Computed values

At the r2SCAN+U level, titanium(III) oxyfluoride (#10) shows a magnitude of the O quadrupole coupling constant of 2.18 MHz, a position of the highest-frequency peak in the oxygen NQR spectrum of 0.654 MHz, an EFG tensor eigenvalue Vzz for F of 9.01 ×10²¹ V/m² and an asymmetry parameter of the electric field gradient at F of 0.14.
At the r²SCAN level, Cl2 K5 O4 Tc1 (#38) shows a magnitude of the Cl quadrupole coupling constant of 5.96 MHz and a position of the highest-frequency peak in the chlorine NQR spectrum of 3.11 MHz.
According to r2SCAN+U, Na3Co(NO2)6 (R-3) has a magnitude of the N quadrupole coupling constant of 3.74 MHz and a position of the highest-frequency peak in the nitrogen NQR spectrum of 2.99 MHz.
According to r2SCAN+rVV10, C14H10IN3O2 (#2) has an EFG tensor eigenvalue Vzz for I of 109 ×10²¹ V/m², an asymmetry parameter of the electric field gradient at I of 0.13, a magnitude of the I quadrupole coupling constant of 1816 MHz and a position of the highest-frequency peak in the iodine NQR spectrum of 543 MHz.